Calculations on a two-dimensional crystal of monoclinic SnZrHf2S8 (C2/m) (2 layers thick) with PET-MAD-S 1.6+D3(BJ) (machine-learned potential) yield an energy of cleavage of 0.34 J/m².
With HSE06+D3, we obtain for a two-dimensional crystal of hexagonal LaFI2 (P63/mmc) (4 layers thick) an energy of cleavage of 0.15 J/m².
With HSE06+D3, we obtain for a two-dimensional crystal of monoclinic Sb3AsSe6 (P21/m) (2 layers thick) an energy of cleavage of 0.37 J/m².
With LDA, we obtain for a two-dimensional crystal of rhombohedral PtSn2Se6 (R-3) (2 layers thick) an energy of cleavage of 0.22 J/m².
With rVV10, we obtain for a sheet of Ge3As2P (C2/m) (1 layer) an energy of cleavage of 0.45 J/m².
Calculations on a sheet of Ge2Te3 (P-31m) (1 layer) with r2SCAN+rVV10 yield an energy of cleavage of 0.35 J/m².
Calculations on a two-dimensional crystal of tetragonal ZrTe (P4/nmm) (2 layers thick) with PET-MAD-S 1.6+D3(BJ) (machine-learned potential) yield an energy of cleavage of 0.53 J/m².
With r2SCAN+D3(BJ), we obtain for a two-dimensional crystal of trigonal AsSeCl (P3m1) (3 layers thick) an energy of cleavage of 0.43 J/m².
Calculations on a two-dimensional crystal of monoclinic SnZrSe4 (P21/m) (1L nanosheet) with rVV10 yield an energy of cleavage of 0.37 J/m².
Calculations on a two-dimensional crystal of monoclinic HfSe3 (P21/m) (3 layers thick) with HSE06+D3 yield an energy of cleavage of 0.27 J/m².
With SevenNet-0+D3(BJ) (machine-learned potential), we obtain for a two-dimensional crystal of monoclinic PtSn4S10 (C2/m) (2 layers thick) an energy of cleavage of 0.33 J/m².
With optB88-vdW, we obtain for a two-dimensional crystal of monoclinic RhPoBr (C2/m) (2 layers thick) an energy of cleavage of 0.40 J/m².
Calculations on a sheet of SiTe (Cmc21) (2 layers) with LDA yield an energy of cleavage of 0.27 J/m².
With r2SCAN+D3(BJ), we obtain for a two-dimensional crystal of orthorhombic ZrF4 (Ccce) (3 layers thick) an energy of cleavage of 0.25 J/m².
Calculations on a two-dimensional crystal of monoclinic SiTe2 (P21/c) (2 layers thick) with HSE06+D3 yield an energy of cleavage of 0.17 J/m².
With r2SCAN+D3(BJ), we obtain for a sheet of Ag2CdP2S6 (C2/c) (2 layers) an energy of cleavage of 0.35 J/m².
With r2SCAN+D3(BJ), we obtain for a two-dimensional crystal of orthorhombic GeSbTe (Pnna) (1L nanosheet) an energy of cleavage of 0.32 J/m².
Calculations on a two-dimensional crystal of monoclinic WTaS3Te (Cm) (2 layers thick) with r2SCAN+D3(BJ) yield an energy of cleavage of 0.50 J/m².
Calculations on a two-dimensional crystal of monoclinic ordered ZrS1.75Se0.25 (Cm) (1L nanosheet) with rVV10 yield an energy of cleavage of 0.38 J/m².
Calculations on a two-dimensional crystal of rhombohedral VSe2H (R3m) (3 layers thick) with rVV10 yield an energy of cleavage of 0.48 J/m².
With r2SCAN+rVV10, we obtain for a two-dimensional crystal of orthorhombic InAuTe2 (Pccm) (1L nanosheet) an energy of cleavage of 0.32 J/m².
Calculations on a sheet of WSTe (R3m) (4 layers) with r2SCAN+D3(BJ) yield an energy of cleavage of 0.49 J/m².
With rVV10, we obtain for a two-dimensional crystal of monoclinic SnHf4Se9Te (Cm) (1L nanosheet) an energy of cleavage of 0.37 J/m².
Calculations on a two-dimensional crystal of trigonal PdSeS (P3m1) (2 layers thick) with r2SCAN+D3(BJ) yield an energy of cleavage of 0.63 J/m².